{"formula": "W2Na2O7", "sg": "Cmc2_1", "xc": "DFT (r2SCAN)", "me* [m_e]": 2.00}
{"formula": "MoCs2Cl6", "sg": "Fm-3m", "xc": "r2SCAN+U+rVV10", "me* [m_e]": 6.70}
{"formula": "MoAlSbO6", "sg": "P-31c", "xc": "DFT (r2SCAN)", "me* [m_e]": 9.90}
{"formula": "NbOIBr2", "sg": "C2", "xc": "r2SCAN+rVV10", "me* [m_e]": 5.20}
{"formula": "Sn8Ba13Si6P22", "sg": "I-42m", "xc": "r2SCAN+rVV10", "me* [m_e]": 0.85}
{"formula": "In3NaS5", "sg": "Pbam", "xc": "DFT (r2SCAN)", "me* [m_e]": 0.23}
{"formula": "MnV4S8", "sg": "P63/mmc", "xc": "DFT (r2SCAN)", "me* [m_e]": 1.20}
{"formula": "Fe5Li6O12", "sg": "C2", "xc": "r2SCAN+U", "me* [m_e]": 3.60}